{"formula": "GeSi2O6", "sg": "C2", "case": "+1.2% uniaxial strain along [001]", "xc": "GLLB-SC", "remark": "doubtful", "hole mass (harmonic mean over directions) [m_e]": 3.588}
{"formula": "Ga4Se3S", "sg": "R3m", "xc": "BLYP+D3(BJ)", "hole mass (harmonic mean over directions) [m_e]": 0.176, "shear modulus (Hill average) [GPa]": 26.12, "Young's modulus (Hill average) [GPa]": 64.90, "elastic constant C11 [GPa]": 96.57, "elastic constant C12 [GPa]": 23.71}
{"formula": "InGa6AlN8", "sg": "Cm", "xc": "LAK", "hole mass (harmonic mean over directions) [m_e]": 0.671}
{"formula": "Tl2InI3", "sg": "Cmmm", "case": "at 1.5 GPa", "xc": "DFT-PBEsol", "hole mass (harmonic mean over directions) [m_e]": 0.273}
{"formula": "PbO (lead monoxide)", "case": "two-dimensional crystal", "xc": "GLLB-SC", "hole mass (harmonic mean over directions) [m_e]": 1.691}
{"formula": "high-temperature clinoenstatite (magnesium metasilicate)", "sg": "C2/c", "case": "+1.5% biaxial strain in the (001) plane", "xc": "LAK", "hole mass (harmonic mean over directions) [m_e]": 3.572}
{"formula": "ScYAl2O6", "sg": "I-42m", "xc": "PBEsol+U", "hole mass (harmonic mean over directions) [m_e]": 1.042}
{"formula": "InGaS2", "sg": "Pmn21", "xc": "rSCAN", "hole mass (harmonic mean over directions) [m_e]": 0.466}
{"formula": "Ga4AlP5", "sg": "Cm", "case": "+2% biaxial strain in the (001) plane, other dimensions held", "xc": "DFT-PBEsol", "hole mass (harmonic mean over directions) [m_e]": 0.198}
{"formula": "W3MoS4Se4", "sg": "P3m1", "xc": "GFN1-xTB (tight binding)", "remark": "doubtful", "hole mass (harmonic mean over directions) [m_e]": 0.801}
{"formula": "In2GaAlS6", "sg": "Cm", "xc": "PBE+D3(BJ)", "remark": "doubtful", "hole mass (harmonic mean over directions) [m_e]": 0.705}
{"formula": "GaTe (gallium(II) telluride)", "case": "two-dimensional crystal, on the lattice of GaSe", "xc": "PBE+D3(BJ)", "hole mass (harmonic mean over directions) [m_e]": 0.173}